DFT results

LAK on r2SCAN geometries gives an O atom (bonded to 3 In and 1 Ga; 2.52 Å from the defect) at an O vacancy holding one H (charge -1; as H on metal; the missing O was bonded to 2 In and 1 Ga; nearest metals Ga at 1.7 Å, In at 1.8 Å, In at 2.2 Å, Ga at 3.3 Å and Zn at 3.5 Å) in a-InGaZnO$_{4}$ (cooling rate 3 K/ps) (remark: such values missed their lab check; a learned potential made the glass; it may ionize in a larger cell; metals trap two of the electrons, and in HSE06 such forms are almost never as stable as charge +1) a ¹⁷O C_Q of 3.87 MHz.